Computed values

At the r2SCAN on HSE06 geometries level, a Ti–F defect pair (Ti(Hf)–F(O)) in polar orthorhombic hafnium oxide [Pca2₁] (charge -1, spin 1, on the O site with 3 Hf at a mean 2.10 Å, about C1 symmetry, nucleus: O with 3 Hf at 2.09 to 2.18 Å and 1 Ti at 2.23 Å, 2.23 Å from the atom with the most spin) (remark: the electron may be partly the host's own; in a test radical the isotropic part was over 25% off the all-electron value) shows an isotropic ¹⁷O hyperfine coupling a of -0.70 MHz and an axial ¹⁷O hyperfine coupling b (A∥ = a + 2b) of 0.95 MHz.